Simulation summary

Formula; Symmetry; System; observed; Theory; Result
KIn2CAs; P4mm; -; -; PET-OMat-S (machine-learned potential); minimum optical phonon frequency ω_min at the Γ point (imaginary modes negative) 60.90 cm^-1
Y2ScAlO6; I4/m; under an applied pressure of 4 GPa; -; GGA-PBEsol; average volume per atom 10.8 Å³/atom
RhIrO4; Pmn21; +2.25% uniaxial strain along [100], other dimensions held; -; RPBE; mean density of states in a window of roughly ±0.4 eV centred on E_F 0.528 states/eV per atom
ordered In0.25Al0.75Sb; Amm2; -; -; GGA-PBE; average electron effective mass 0.05 m₀
SnSi2Ge3; Cm; -; -; MACE-MPA-0 (machine-learned potential); heat of formation 0.07 eV/atom
ordered Ga1.5Al0.5NP; P3m1; -; -; PET-MAD-S 1.6 (machine-learned potential); heat of formation -0.46 eV/atom
LiBiO3; R-3c; -; -; SevenNet-0+D3(BJ) (machine-learned potential); minimum optical phonon frequency ω_min at the Γ point (imaginary modes negative) -182.4 cm^-1
NaBiSe2; R-3m; on the lattice of AgBiSe2; -; GGA-PBEsol; calculated E_g 0.89 eV
FePtNi2; P2/m; +2.25% biaxial (010) strain at constant perpendicular cell length; -; GGA-PBEsol; "mean density of states in a window of roughly ±0.4 eV centred on E_F 0.969 states/eV per atom; spin polarization around the Fermi energy -51.48 %; maximum local spin moment 3.018 Bohr magnetons; total energy per atom referenced to zero strain 17.36 meV per atom; mean in-plane stress (negative in compression) 10.03 GPa"
NbAs; I41md; -1.2% biaxial strain in the (001) plane; -; GGA-PBEsol; minimum optical phonon frequency ω_min at the Γ point (imaginary modes negative) 150.9 cm^-1
CoPt; Pm-3m; on the lattice of CoFe; unstrained CoPt (phase not stated): Young's modulus = 196.13 GPa (tempered after quenching, partly ordered); EAM (force field); "modulus of rigidity (Hill average) 98.32 GPa; E_Hill 271.3 GPa; single-crystal elastic constant C11 434.8 GPa; single-crystal elastic constant C12 345.5 GPa; single-crystal elastic constant C44 165.6 GPa"
As2FeAlO6; Pmm2; -; -; rev-vdW-DF2; "mass density 4.685 g/cm3; mean nearest-neighbour distance 1.878 Å; lattice constant a 3.521 Å; cell length b 7.009 Å; lattice constant c 4.720 Å; avg. NN distance at the As site (4 neighbors) 2.089 Å"
cotunnite HfO2; Pnma; under an applied pressure of 3 GPa; HfO2 (phase not stated) at ambient pressure: band gap = 5.8 eV (approximate value); PBE0@PBE; calculated E_g 5.84 eV
ScN; P6_3/mmc; -0.75% (0001) biaxial strain; unstrained ScN (Fm-3m): density = 4.2 g/cm³; DFT-LDA; "lattice constant a 3.632 Å; lattice constant c 4.430 Å; mass density 3.869 g/cm3; mean nearest-neighbour distance 2.097 Å; shortest bond length from Sc to its first coordination sphere 2.097 Å; longest center-to-vertex distance in the Sc coordination polyhedron 2.215 Å"
CsTlPb2F6; R3; +1% (0001) biaxial strain; -; SevenNet-0 (machine-learned potential); average volume per atom 22.7 Å³/atom
CdZn2S2Te; Imm2; -; -; GGA-PBE; "transverse wave speed c_T in a polycrystalline solid 2.123 km s⁻¹; Debye temperature Θ_D from the average sound velocity 242.4 K"